crystal  space group  system  functional  remark  average electron effective mass [mₑ]
KAlSe2  I4/mcm  -  revTPSS  -  0.23
LaYAl$_{2}$O$_{6}$  #155  -  r2SCAN  -  1.17
MgZnGa$_{4}$O$_{8}$  #38  -  PBEsol  -  0.23
Na$_{3}$TeF  #221  (001) in-plane biaxial strain of +0.5%  PBEsol+D3(BJ)  -  0.23
C$_{16}$H$_{30}$Si$_{2}$  #2  at p = 1.5 GPa  TASK  doubtful  7.12
C$_{18}$H$_{16}$N$_{2}$O$_{4}$  #2  -  r²SCAN+D3(BJ)-ATM  doubtful  3.08
rhombohedral MnH12TeO9  R3  under 3 GPa  r2SCAN  -  1.52
H4MnAs3NS6  R3  +0.75% biaxial strain in the (0001) plane  r2SCAN  -  1.01
Ga$_{5}$Al$_{3}$Se$_{5}$S$_{3}$  #156  -  TASK  -  0.77
K$_{2}$Pb$_{2}$AsP  #160  -  r²SCAN+rVV10  -  0.19
CaN$_{6}$  #70  -  PBEsol  -  0.80
ordered Mg$_{0.6}$Hg$_{0.4}$Se  #119  biaxially strained by +1.5% in the (001) plane, cell otherwise fixed  LDA  -  0.09
SiCl$_{2}$F$_{3}$I  #64  at p = 0.5 GPa  r²SCAN+D3(BJ)  -  1.65
BaPdS$_{2}$  #63  (001) in-plane biaxial strain of -3%  PBEsol  doubtful  0.53
orthorhombic CrSiO3  Pmma  constrained to the ZnSiO3 lattice  SOGGA  -  0.60
KAcFeH$_{6}$  #156  -  PBEsol  -  0.92
Ba$_{2}$MgF$_{6}$  #139  -  PBEsol  -  0.65
Ag2ZnSiSSe3  Cm  -  HSE06  -  0.17
C$_{2}$H$_{4}$P$_{4}$  #9  at p = 1.5 GPa  r²SCAN+D3(BJ)  -  0.78
Cs$_{2}$NiTeO$_{6}$  #164  -  r²SCAN-L  -  5.16
KBaGeO$_{3}$F  #187  -  vdW-DF  -  0.62
PbTi$_{2}$SnO$_{6}$  #38  under uniaxial strain of -1.5% in the [100] direction, other dimensions fixed  PBEsol  doubtful  1.07
NaCu$_{2}$VS$_{4}$  #111  under uniaxial strain of +2.4% in the [110] direction, other dimensions fixed  PBEsol  -  2.69
AgNbO$_{3}$  #148  -  PBEsol  -  1.82
NaBaSrO$_{6}$At  #216  -  PBEsol  -  0.42
Mg$_{2}$ZnBN$_{3}$  #194  (0001) in-plane biaxial strain of -0.75%  PBEsol  -  0.22
AgPbTeF  #129  -  r2SCAN  doubtful  0.29
CF$_{5}$NS$_{2}$  #2  -  r²SCAN+D3(BJ)  -  3.42
InCuTiCl$_{6}$  #149  biaxially strained by +1.5% in the (0001) plane, cell otherwise fixed  PBEsol  doubtful: the gap is so narrow that the bands may be inverted  2.01
CS$_{2}$  #205  -  MGGAC  -  2.25
CO$_{2}$-III  #64  at p = 6 GPa  r2SCAN  -  1.21
C4H4N8  P21/c  at 1.5 GPa  r²SCAN+D4  -  1.47